- protolytic elimination of HF from Zr(OH)2F2 + H2O to form Zr(OH)3F in the gas phase: collision-limit rate theory on CCSD(T)//ωB97X-D3(BJ) (remark: the same calculation in ωB97M-V missed its lab check on rates; no saddle was found, and the real rate may be far lower) upper bound on log10 k_HPL at 100 °C (k in cm³/molecule/s) -15.8, upper bound on log10 k_HPL at 200 °C (k in cm³/molecule/s) -14.3, upper bound on log10 k_HPL at 300 °C (k in cm³/molecule/s) -13.3, upper bound on log10 k_HPL at 400 °C (k in cm³/molecule/s) -12.6
- cubic gallium arsenide, Cr at the Ga position (Cr_Ga), charge 0, spin 3/2, about C3v symmetry, nucleus: Cr with 4 As at 2.46 to 2.47 Å, part of the defect and with the most spin: DD-PBE0 on HSE06 geometries N↑ − N↓ in the atom's Voronoi cell 3.386 electrons
- ZB indium phosphide, H in an interstitial position (H_i), charge 0, spin 1/2, about C3v symmetry, nucleus: P with 1 H at 1.46 Å and 3 In at 2.57 Å, 3.02 Å from the atom with the most spin: DD-PBE0 on HSE06 geometries (remark: this charge is never the stable one; the isotropic part lacks core polarization) A_iso(³¹P) 276 MHz, b(³¹P) (A∥ = a + 2b) -12.1 MHz
- Ru(CH3NC(CH3)NCH2)(Me-amd)(CO)2 adsorbed on Al/Ru-terminated RuAl(110), Me-amd: N,N'-dimethylacetamidinate: RPBE//rev-vdW-DF2 (remark: the same calculation in rev-vdW-DF2 missed its lab check) ΔE_form, energy zero set by solid Ru and CH4, NH3, H2O and H2 gases 14.23 eV
- amorphous In-Zn oxide (In:Zn = 1:2), O atom (neighbours Zn at 1.93 Å (which has 4 O), Zn at 1.96 Å (4 O), In at 2.17 Å (6 O), In at 2.35 Å (6 O)), defect-free, quenched sample 3, 1 eV broadening, energy scale calibrated to ZnO's measured peak: r2SCAN with a full core hole (remark: such values missed their lab check; a learned potential made the glass) E_onset (O K-edge, σ = 0.25 Mb) 531.57 eV, intensity-weighted mean energy of the O K-edge absorption (528–548 eV) 538.59 eV, E_peak (O K-edge XAS, peak 1 of 4) 533.5 eV, energy position of oxygen K-edge XANES peak 2 of 4 536.7 eV, oxygen K-edge NEXAFS peak position (3rd peak out of 4) 538.5 eV, location of the 4th of 4 maxima in the O K-edge absorption cross-section 543.4 eV
- NbN in P-6m2, Na migration by the vacancy mechanism, on Nb's site, paired with a vacancy of Nb, rich limits set by the pure elements or spontaneous vacancies, ignoring other compounds: RPBE on r2SCAN geometries (remark: the same calculation in r2SCAN missed its lab check; a structure wasn't relaxed in its final electronic state; diffusion in real samples may be far faster) activation energy of diffusion with equilibrium vacancies, Nb-rich 5.04 eV, activation energy of diffusion with equilibrium vacancies, N-rich 3.13 eV
- (2×1) Si(100) with one hydrogen atom chemisorbed on each atom of the surface dimers, etch step (*Si)2(*SiH)SiF + HF(g) + H2O(g) → (*Si)(*SiH)SiF2 + *SiH + H2O(g) (HF breaking the Si-Si back bond, with H2O as the proton's relay; doped with P; P in place of a subsurface Si, two bonds from the site), in-plane cell area of 1.18 nm²: HSE06-D3(BJ)//r2SCAN+rVV10 (remark: r2SCAN+rVV10 missed its lab check on barriers; for very heavy doping, and the dopant's effect is uncertain by about 0.1 eV) reverse barrier from the adsorbed products 0.96 eV
- hydroxylated (111)-oriented slab of bixbyite Y2O3 with 3.1 bridged OH groups per nm², surface Y atom (bonded to 5 O, and to O of the adsorbate; 1.3 Å below the adsorbate-free surface's top heavy atom) beside the adsorbed product of the step OH* + CF3COOH → O2CCF3* + H2O, 0.52 nm⁻² coverage: r2SCAN ΔSCF on r2SCAN+rVV10 geometries (remark: its lab check passed, but had no case like this; its calibration, in a metal, may not carry over; the product may have lower forms; less sure for a transition metal in a compound) EB(Y 3d5/2) (adsorbate-free surface E_vac = 0, calibrated to one experimental line) 160.13 eV
- SiO2(101) (α-cristobalite, 4.9 single silanols/nm²), band of the Si-O stretch of OH bonded to Si (mixed with the bend of OH bonded to Si; motion of the slab's own bonds; the lower in wavenumber of 2 such; 2 modes per cell) at the reacting site before the step O-SiMe3* + SiH(NMe2)3 → O-SiH(NMe2)2* + SiMe3(NMe2) (earlier: SiMe3(NMe2) binds at O-H and loses NMe2 as HNMe2), simulation cell of 1.6 nm²: rev-vdW-DF2 (remark: such values missed their lab check in r2SCAN+rVV10) intensity-weighted average harmonic wavenumber 876 1/cm
- silicon carbodiimide nitride in No. 41, Pb at the C position (Pb_C): HSE06 hybrid DFT Pb–N nearest-neighbour bond length for charge +1 2.13 Å, distance of the Pb atom from the lattice site, charge +1 1.83 Å, Pb–N nearest-neighbour bond length for charge 0 1.92 Å, distance of the Pb atom from the lattice site, charge 0 0.45 Å, Pb–N nearest-neighbour bond length for charge -1 2.05 Å, distance of the Pb atom from the lattice site, charge -1 0.86 Å
- gaseous PdCpH⁺, doublet, rearranged, cation of: (cyclopentadienyl)hydridopalladium: ωB97X-D3(BJ) energy of zero-point vibrations 2.586 eV
- dinickel silicide in No. 62, vacancy-assisted Fe migration, substitutional on the Ni site, paired with a Ni vacancy, b < a < c setting: RPBE on r2SCAN geometries (remark: not checked against measurements; activation energies built on it missed their lab check) Em along [010] 1.07 eV, upper-bound migration barrier for diffusion in the (100) plane 1.37 eV, upper bound on the migration barrier for three-dimensional diffusion 1.67 eV, peak energy of the highest impurity–vacancy exchange step, measured from the most strongly bound impurity–vacancy pair 1.07 eV